Relaxed structures from a DFT study of these cases, among others:
- the reaction Zn(OCH3)* + F* + CH3OH(g) → Zn(OCH3)2* + HF(g) at the added Zn atom (originally bonded to 5 F) on ZnF2(110) with one added ZnF2 unit
- the reaction Zn(OCH3)2* → Zn(OCH3)2(g) at the added Zn atom (originally bonded to 5 F) on ZnF2(110) with one added ZnF2 unit
- the reaction Zn* + 2 F* → ZnF2(g) at the added Zn atom (originally bonded to 5 F) on ZnF2(110) with one added ZnF2 unit
- the reaction Zn* + 2 F* + 2 CH3OH(g) → Zn(OCH3)2(g) + 2 HF(g) at the added Zn atom (originally bonded to 5 F) on ZnF2(110) with one added ZnF2 unit
- the etch reaction ZnF2(s) + 2 CH3OH(g) → Zn(OCH3)2(g) + 2 HF(g) of bulk ZnF2 (P42/mnm)
- the reaction Zn(OCH3)* + F* + Si(CH3)3(OCH3)(g) → Zn(OCH3)2* + SiF(CH3)3(g) at the added Zn atom (originally bonded to 5 F) on ZnF2(110) with one added ZnF2 unit
- the reaction Zn* + 2 F* + 2 Si(CH3)3(OCH3)(g) → Zn(OCH3)2(g) + 2 SiF(CH3)3(g) at the added Zn atom (originally bonded to 5 F) on ZnF2(110) with one added ZnF2 unit
- the added Zn atom (originally bonded to 5 F) carrying 1 OCH3 (the surface has 1 F fewer) on ZnF2(110) with one added ZnF2 unit

They can include metastable forms and reference structures, such as a clean host or a free molecule. Learned potentials proposed many of the starting structures, and made any amorphous part.

A slab (C2F96H6O2Zn49), relaxed in r2SCAN+rVV10 with the first 40 atoms held:
155
Lattice="13.2354 0 0 6.6177 12.4841 0 0 0 30" pbc="T T F"
F 0.038 0 6
F 6.654 0 6
F 6.655 3.121 6
F 13.273 3.121 6
F 6.655 6.242 6
F 13.272 6.242 6
F 6.656 9.364 6
F 13.272 9.363 6
F 4.474 1.561 6.997
F 11.092 1.561 6.997
F 4.474 4.682 6.997
F 11.091 4.682 6.997
F 4.474 7.803 6.997
F 11.091 7.803 6.997
F 11.091 10.924 6.997
F 17.709 10.924 6.997
Zn 6.56 1.561 7.133
Zn 13.178 1.561 7.133
Zn 6.56 4.682 7.133
Zn 13.178 4.682 7.133
Zn 6.56 7.803 7.133
Zn 13.178 7.803 7.133
Zn 6.56 10.924 7.133
Zn 13.178 10.924 7.133
F 2.024 1.561 7.246
F 8.642 1.561 7.245
F 8.642 4.682 7.246
F 15.259 4.682 7.246
F 8.642 7.803 7.246
F 15.259 7.803 7.245
F 8.642 10.924 7.246
F 15.259 10.924 7.246
Zn 3.267 0 7.312
Zn 9.885 0 7.311
Zn 3.267 3.121 7.311
Zn 9.884 3.121 7.311
Zn 9.884 6.242 7.312
Zn 16.502 6.242 7.311
Zn 9.884 9.363 7.312
Zn 16.502 9.363 7.311
F 13.077 6.254 8.543
F 13.078 9.351 8.545
F 13.078 0.001 8.557
F 6.46 3.122 8.557
F 13.077 3.129 8.557
F 6.464 6.246 8.561
F 6.463 9.36 8.561
F 13.079 12.478 8.558
F 10.024 0 9.26
F 3.405 3.12 9.26
F 10.024 3.147 9.261
F 3.377 6.247 9.266
F 10.026 6.278 9.294
F 10.025 9.329 9.294
F 16.615 9.359 9.266
F 10.022 12.46 9.262
F 1.317 1.564 10.419
F 7.935 1.56 10.418
F 14.559 4.675 10.414
F 14.561 10.929 10.414
Zn 3.306 1.559 10.533
Zn 9.924 1.561 10.529
F 7.931 4.684 10.453
Zn 13.225 6.221 10.504
F 7.938 7.803 10.505
F 14.546 7.803 10.499
Zn 13.226 9.386 10.509
F 7.932 10.922 10.451
Zn 0 -0.001 10.558
Zn 6.618 0.01 10.567
Zn 6.616 3.122 10.559
Zn 13.234 3.111 10.562
Zn 3.308 4.678 10.552
Zn 9.922 4.705 10.588
Zn 6.616 6.242 10.56
Zn 16.545 7.803 10.554
Zn 6.616 9.364 10.558
Zn 9.924 10.902 10.587
Zn 16.544 10.925 10.554
F 5.292 1.559 10.671
F 11.911 1.561 10.671
F 5.285 4.675 10.652
F 11.924 4.675 10.674
F 5.286 7.803 10.653
Zn 9.928 7.804 10.701
F 11.947 7.803 10.74
F 11.924 10.931 10.671
F 18.521 10.932 10.654
F 3.189 0.034 11.822
F 9.811 3.086 11.816
F 3.205 3.13 11.855
F 9.848 6.199 11.93
F 16.468 6.241 11.859
F 9.852 9.409 11.929
F 16.468 9.362 11.86
F 16.437 12.477 11.854
F 13.493 6.138 12.52
F 13.489 9.466 12.526
F 0.116 0.022 12.559
F 6.82 0.024 12.57
F 6.725 3.1 12.56
F 13.433 3.096 12.57
F 6.653 6.212 12.557
F 6.658 9.395 12.554
F 11.346 7.799 13.61
Zn 13.41 7.799 13.59
F 11.272 4.582 13.718
F 11.276 11.022 13.701
Zn 3.372 0.042 13.769
Zn 3.311 3.14 13.806
Zn 9.993 3.075 13.76
Zn 3.396 6.236 13.801
F 8.717 7.813 13.842
Zn 16.635 9.365 13.802
Zn 16.537 12.461 13.804
F 11.213 1.524 13.888
F 4.593 1.593 13.895
F 4.576 4.662 13.945
F 17.808 10.946 13.929
Zn 6.67 1.547 13.998
Zn 13.287 1.573 14.002
F 8.729 4.551 14.019
Zn 6.68 4.657 13.984
Zn 13.262 4.685 13.979
Zn 9.913 6.195 13.965
F 4.601 7.799 13.972
Zn 6.71 7.803 13.965
Zn 9.947 9.427 13.962
Zn 13.256 10.913 14.006
Zn 6.678 10.951 13.973
F 8.73 11.054 14.047
F 8.755 1.527 14.147
F 2.132 1.597 14.145
F 15.382 7.801 14.052
F 15.342 4.738 14.157
F 15.341 10.858 14.165
F 13.192 0.018 15.141
F 6.584 3.101 15.141
F 6.663 6.234 15.113
F 13.13 6.431 15.1
F 13.117 9.151 15.097
F 6.62 9.378 15.106
F 13.203 3.162 15.153
F 13.218 12.45 15.151
O 10.393 6.341 15.846
Zn 11.638 7.8 15.752
O 10.437 9.293 15.842
H 11.424 4.599 16.393
H 9.64 4.525 16.472
C 10.515 5.163 16.632
H 8.713 10.128 16.628
H 8.764 8.357 16.698
C 9.364 9.267 16.791
H 10.538 5.425 17.693
H 9.775 9.326 17.802

A slab (C2F96H6O2Zn49), relaxed in r2SCAN+rVV10 with the first 40 atoms held:
155
Lattice="13.2354 0 0 6.6177 12.4841 0 0 0 30" pbc="T T F"
F 0.038 0 6
F 6.654 0 6
F 6.655 3.121 6
F 13.273 3.121 6
F 6.655 6.242 6
F 13.272 6.242 6
F 6.656 9.364 6
F 13.272 9.363 6
F 4.474 1.561 6.997
F 11.092 1.561 6.997
F 4.474 4.682 6.997
F 11.091 4.682 6.997
F 4.474 7.803 6.997
F 11.091 7.803 6.997
F 11.091 10.924 6.997
F 17.709 10.924 6.997
Zn 6.56 1.561 7.133
Zn 13.178 1.561 7.133
Zn 6.56 4.682 7.133
Zn 13.178 4.682 7.133
Zn 6.56 7.803 7.133
Zn 13.178 7.803 7.133
Zn 6.56 10.924 7.133
Zn 13.178 10.924 7.133
F 2.024 1.561 7.246
F 8.642 1.561 7.245
F 8.642 4.682 7.246
F 15.259 4.682 7.246
F 8.642 7.803 7.246
F 15.259 7.803 7.245
F 8.642 10.924 7.246
F 15.259 10.924 7.246
Zn 3.267 0 7.312
Zn 9.885 0 7.311
Zn 3.267 3.121 7.311
Zn 9.884 3.121 7.311
Zn 9.884 6.242 7.312
Zn 16.502 6.242 7.311
Zn 9.884 9.363 7.312
Zn 16.502 9.363 7.311
F 13.078 6.255 8.544
F 13.077 9.352 8.543
F 13.077 0 8.556
F 6.46 3.121 8.556
F 13.079 3.128 8.558
F 6.463 6.245 8.56
F 6.464 9.36 8.56
F 13.077 12.478 8.557
F 10.023 0.002 9.26
F 3.407 3.122 9.26
F 10.023 3.145 9.261
F 3.38 6.247 9.266
F 10.025 6.277 9.294
F 10.026 9.328 9.294
F 16.613 9.359 9.265
F 10.024 12.459 9.261
F 1.317 1.562 10.416
F 7.935 1.558 10.418
F 7.932 4.684 10.449
F 14.561 4.677 10.412
F 14.56 10.931 10.412
Zn 3.306 1.561 10.53
Zn 9.924 1.562 10.534
Zn 13.226 6.22 10.509
F 7.939 7.803 10.503
F 14.546 7.803 10.497
Zn 13.226 9.385 10.504
F 7.931 10.922 10.451
Zn -0.001 0 10.559
Zn 6.617 0.011 10.563
Zn 6.619 3.122 10.557
Zn 13.237 3.112 10.566
Zn 3.309 4.68 10.554
Zn 9.924 4.703 10.587
Zn 6.617 6.242 10.558
Zn 16.546 7.803 10.554
Zn 6.616 9.364 10.56
Zn 9.923 10.9 10.588
Zn 16.544 10.927 10.552
F 5.293 1.561 10.669
F 11.911 1.562 10.671
F 5.287 4.675 10.652
F 11.925 4.675 10.669
F 5.287 7.803 10.652
Zn 9.929 7.802 10.701
F 11.948 7.803 10.739
F 11.924 10.93 10.672
F 18.521 10.93 10.651
F 3.194 0.035 11.816
F 9.806 3.087 11.821
F 3.202 3.129 11.854
F 9.852 6.196 11.927
F 16.468 6.244 11.859
F 9.848 9.406 11.93
F 16.467 9.365 11.859
F 16.441 12.476 11.856
F 13.49 6.14 12.526
F 13.494 9.468 12.519
F 0.109 0.022 12.559
F 6.816 0.026 12.569
F 6.736 3.099 12.558
F 13.438 3.099 12.569
F 6.66 6.211 12.553
F 6.655 9.394 12.557
F 11.347 7.806 13.61
Zn 13.41 7.807 13.59
F 11.277 4.584 13.7
F 11.273 11.022 13.716
Zn 3.377 0.046 13.761
Zn 3.301 3.144 13.805
Zn 9.99 3.081 13.769
Zn 3.401 6.24 13.803
F 8.717 7.792 13.841
Zn 16.631 9.37 13.801
Zn 16.549 12.466 13.807
F 11.212 1.53 13.89
F 4.595 1.598 13.889
F 4.573 4.658 13.925
F 17.813 10.944 13.943
Zn 6.67 1.549 14.003
Zn 13.288 1.575 13.998
F 8.729 4.553 14.045
Zn 6.678 4.655 13.972
Zn 13.257 4.692 14.006
Zn 9.947 6.18 13.961
F 4.602 7.808 13.968
Zn 6.711 7.803 13.965
Zn 9.916 9.41 13.966
Zn 6.681 10.948 13.985
Zn 13.263 10.92 13.98
F 8.731 11.055 14.022
F 8.751 1.525 14.146
F 2.137 1.594 14.144
F 15.383 7.804 14.051
F 15.341 4.748 14.165
F 15.342 10.869 14.156
F 13.198 0.021 15.14
F 6.576 3.104 15.14
F 6.617 6.227 15.105
F 13.119 6.454 15.098
F 13.132 9.174 15.1
F 6.663 9.373 15.113
F 13.219 3.156 15.15
F 13.203 12.444 15.152
O 10.438 6.308 15.84
Zn 11.641 7.801 15.753
O 10.398 9.261 15.846
H 11.418 11.012 16.384
H 9.634 11.067 16.488
H 8.684 5.501 16.591
C 10.519 10.438 16.635
H 8.807 7.263 16.75
C 9.369 6.326 16.794
H 10.56 10.174 17.695
H 9.781 6.201 17.799

A slab (C2F96H6O2Zn49), relaxed in r2SCAN+rVV10 with the first 40 atoms held:
155
Lattice="13.2354 0 0 6.6177 12.4841 0 0 0 30" pbc="T T F"
F 0.038 0 6
F 6.654 0 6
F 6.655 3.121 6
F 13.273 3.121 6
F 6.655 6.242 6
F 13.272 6.242 6
F 6.656 9.364 6
F 13.272 9.363 6
F 4.474 1.561 6.997
F 11.092 1.561 6.997
F 4.474 4.682 6.997
F 11.091 4.682 6.997
F 4.474 7.803 6.997
F 11.091 7.803 6.997
F 11.091 10.924 6.997
F 17.709 10.924 6.997
Zn 6.56 1.561 7.133
Zn 13.178 1.561 7.133
Zn 6.56 4.682 7.133
Zn 13.178 4.682 7.133
Zn 6.56 7.803 7.133
Zn 13.178 7.803 7.133
Zn 6.56 10.924 7.133
Zn 13.178 10.924 7.133
F 2.024 1.561 7.246
F 8.642 1.561 7.245
F 8.642 4.682 7.246
F 15.259 4.682 7.246
F 8.642 7.803 7.246
F 15.259 7.803 7.245
F 8.642 10.924 7.246
F 15.259 10.924 7.246
Zn 3.267 0 7.312
Zn 9.885 0 7.311
Zn 3.267 3.121 7.311
Zn 9.884 3.121 7.311
Zn 9.884 6.242 7.312
Zn 16.502 6.242 7.311
Zn 9.884 9.363 7.312
Zn 16.502 9.363 7.311
F 13.079 6.253 8.547
F 13.081 9.355 8.55
F 13.073 0.002 8.556
F 6.465 3.12 8.56
F 13.079 3.128 8.557
F 6.462 6.244 8.56
F 6.465 9.359 8.56
F 13.08 12.477 8.565
F 10.018 0.005 9.26
F 3.407 3.12 9.26
F 10.017 3.149 9.265
F 3.386 6.242 9.264
F 10.022 6.269 9.294
F 10.024 9.329 9.286
F 16.618 9.361 9.263
F 10.03 12.467 9.258
F 1.317 1.562 10.421
F 7.934 1.552 10.432
F 14.563 4.677 10.412
F 7.928 10.93 10.44
F 14.555 10.924 10.436
Zn 3.307 1.562 10.535
Zn 9.922 1.568 10.535
F 7.936 4.684 10.455
Zn 13.23 6.226 10.515
F 7.938 7.797 10.497
F 14.55 7.81 10.486
Zn 16.547 7.8 10.544
Zn 13.225 9.379 10.526
Zn 16.54 10.929 10.545
Zn 6.611 0.006 10.578
Zn 13.227 0.002 10.558
Zn 6.623 3.12 10.563
Zn 13.237 3.115 10.561
Zn 3.31 4.677 10.554
Zn 9.927 4.706 10.6
Zn 6.616 6.239 10.558
Zn 6.619 9.365 10.557
Zn 9.921 10.908 10.565
F 5.295 1.562 10.677
F 11.907 1.568 10.666
F 5.288 4.671 10.657
F 11.926 4.678 10.673
F 5.289 7.802 10.655
Zn 9.928 7.791 10.683
F 11.942 7.806 10.727
F 11.921 10.921 10.68
F 18.518 10.928 10.652
F 3.204 0.031 11.815
F 9.806 3.093 11.833
F 16.462 9.361 11.846
F 3.207 3.127 11.855
F 9.875 6.204 11.945
F 16.465 6.244 11.856
F 9.82 9.404 11.89
F 16.443 12.477 11.85
F 13.496 6.166 12.52
F 0.09 0.024 12.558
F 6.787 0.004 12.589
F 6.754 3.094 12.564
F 13.429 3.106 12.565
F 6.675 6.201 12.553
F 6.669 9.395 12.553
F 13.476 9.435 12.564
F 11.349 7.878 13.623
F 11.27 4.594 13.742
Zn 13.435 7.788 13.678
F 11.243 10.997 13.723
Zn 3.371 0.042 13.764
Zn 3.313 3.132 13.806
Zn 9.98 3.089 13.781
Zn 3.425 6.223 13.793
F 8.717 7.787 13.844
Zn 16.65 9.363 13.775
Zn 16.541 12.468 13.796
F 11.202 1.536 13.885
F 4.599 1.584 13.907
F 4.594 4.643 13.919
F 4.621 7.799 13.922
Zn 9.85 9.434 13.891
F 17.805 10.943 13.945
Zn 6.672 1.522 14.008
Zn 13.281 1.566 13.993
Zn 6.696 4.642 13.979
Zn 13.273 4.675 13.996
Zn 9.993 6.203 13.989
Zn 6.711 7.789 13.955
Zn 6.665 10.945 13.992
Zn 13.218 10.869 14.038
F 8.7 11.071 13.993
F 8.749 1.524 14.149
F 2.133 1.588 14.127
F 8.751 4.584 14.094
F 15.421 7.797 14.101
F 15.339 10.86 14.122
F 15.366 4.735 14.156
F 13.168 0.017 15.141
F 6.593 3.085 15.14
F 13.229 3.137 15.146
F 6.605 6.219 15.107
F 13.142 6.369 15.074
F 6.641 9.357 15.104
F 13.229 12.418 15.172
O 13.135 9.141 15.282
Zn 11.605 7.964 15.74
F 10.283 9.389 15.768
O 10.449 6.478 15.879
H 14.94 9.76 16.132
C 14.041 9.204 16.401
H 8.681 5.693 16.615
H 8.776 7.462 16.684
H 14.327 8.196 16.71
C 9.347 6.537 16.799
H 13.561 9.727 17.232
H 9.728 6.47 17.821

A slab (C2F96H6O2Zn49), relaxed in r2SCAN+rVV10 with the first 40 atoms held:
155
Lattice="13.2354 0 0 6.6177 12.4841 0 0 0 30" pbc="T T F"
F 0.038 0 6
F 6.654 0 6
F 6.655 3.121 6
F 13.273 3.121 6
F 6.655 6.242 6
F 13.272 6.242 6
F 6.656 9.364 6
F 13.272 9.363 6
F 4.474 1.561 6.997
F 11.092 1.561 6.997
F 4.474 4.682 6.997
F 11.091 4.682 6.997
F 4.474 7.803 6.997
F 11.091 7.803 6.997
F 11.091 10.924 6.997
F 17.709 10.924 6.997
Zn 6.56 1.561 7.133
Zn 13.178 1.561 7.133
Zn 6.56 4.682 7.133
Zn 13.178 4.682 7.133
Zn 6.56 7.803 7.133
Zn 13.178 7.803 7.133
Zn 6.56 10.924 7.133
Zn 13.178 10.924 7.133
F 2.024 1.561 7.246
F 8.642 1.561 7.245
F 8.642 4.682 7.246
F 15.259 4.682 7.246
F 8.642 7.803 7.246
F 15.259 7.803 7.245
F 8.642 10.924 7.246
F 15.259 10.924 7.246
Zn 3.267 0 7.312
Zn 9.885 0 7.311
Zn 3.267 3.121 7.311
Zn 9.884 3.121 7.311
Zn 9.884 6.242 7.312
Zn 16.502 6.242 7.311
Zn 9.884 9.363 7.312
Zn 16.502 9.363 7.311
F 13.082 6.254 8.55
F 13.08 9.354 8.548
F 13.075 0.002 8.556
F 6.464 3.118 8.559
F 13.082 3.129 8.56
F 6.464 6.244 8.562
F 6.464 9.361 8.561
F 13.08 12.477 8.563
F 10.02 0.005 9.26
F 3.404 3.123 9.26
F 10.022 3.142 9.262
F 3.382 6.242 9.265
F 10.025 6.275 9.288
F 10.022 9.333 9.292
F 16.615 9.359 9.263
F 10.025 12.461 9.26
F 1.317 1.564 10.422
F 7.935 1.551 10.434
F 7.935 4.68 10.448
F 14.562 4.683 10.427
F 14.556 10.927 10.43
Zn 3.307 1.562 10.527
Zn 9.924 1.565 10.538
Zn 13.227 6.227 10.523
F 7.938 7.801 10.498
F 14.549 7.805 10.495
Zn 16.547 7.799 10.546
Zn 13.224 9.38 10.518
F 7.929 10.927 10.452
Zn 16.54 10.928 10.544
Zn 6.612 0.006 10.574
Zn 13.229 0.003 10.557
Zn 6.621 3.12 10.564
Zn 13.238 3.116 10.568
Zn 3.31 4.679 10.557
Zn 9.927 4.699 10.577
Zn 6.618 6.238 10.563
Zn 6.617 9.363 10.56
Zn 9.92 10.903 10.585
F 5.294 1.561 10.673
F 11.909 1.568 10.667
F 5.287 4.671 10.656
F 11.928 4.679 10.674
F 5.288 7.801 10.654
Zn 9.927 7.804 10.685
F 11.942 7.805 10.728
F 11.92 10.925 10.678
F 18.518 10.929 10.652
F 3.201 0.037 11.813
F 9.814 3.093 11.828
F 16.465 9.362 11.847
F 3.203 3.126 11.855
F 9.869 6.197 11.908
F 16.47 6.245 11.86
F 9.832 9.404 11.924
F 16.448 12.476 11.851
F 13.487 6.171 12.546
F 13.47 9.442 12.542
F 0.09 0.031 12.557
F 6.788 0.005 12.586
F 6.748 3.094 12.564
F 13.43 3.11 12.573
F 6.669 6.199 12.556
F 6.663 9.393 12.555
F 11.345 7.832 13.625
F 11.27 4.595 13.738
Zn 13.44 7.81 13.673
F 11.246 11.009 13.735
Zn 3.375 0.051 13.756
Zn 3.303 3.141 13.805
Zn 9.982 3.085 13.778
Zn 3.436 6.23 13.797
F 8.719 7.756 13.821
Zn 16.656 9.369 13.777
Zn 16.549 12.472 13.796
F 11.207 1.538 13.896
F 4.596 1.593 13.901
F 4.588 4.643 13.923
Zn 9.956 6.184 13.928
F 4.626 7.81 13.938
Zn 9.849 9.417 13.947
Zn 6.67 1.527 14.005
Zn 13.285 1.58 13.998
Zn 6.692 4.645 13.993
Zn 13.265 4.699 14.015
Zn 6.719 7.792 13.979
Zn 13.23 10.878 14.02
F 17.814 10.948 13.952
Zn 6.669 10.955 13.976
F 8.705 11.078 13.988
F 8.749 1.522 14.141
F 2.134 1.595 14.138
F 8.744 4.574 14.063
F 15.426 7.797 14.089
F 15.348 10.868 14.111
F 15.357 4.751 14.162
F 13.192 0.025 15.14
F 6.584 3.081 15.141
F 6.596 6.221 15.112
F 13.126 6.413 15.125
F 6.671 9.378 15.103
F 13.23 3.156 15.154
O 13.167 9.169 15.241
F 13.219 12.423 15.172
Zn 11.62 7.908 15.723
F 10.482 6.381 15.78
O 10.257 9.255 15.839
H 14.897 9.884 16.174
C 14.053 9.222 16.374
H 11.213 11.04 16.384
H 9.43 11.025 16.503
H 14.429 8.222 16.606
C 10.338 10.427 16.636
H 13.519 9.622 17.241
H 10.398 10.154 17.693
